First-principles data

| Formula | Symmetry | Functional | Remark | ΔEf [eV/atom] |
|---|---|---|---|---|
| In4P3As | I212121 | PBE+rVV10L | doubtful: it includes the strain energy of another functional's geometry | -0.20 |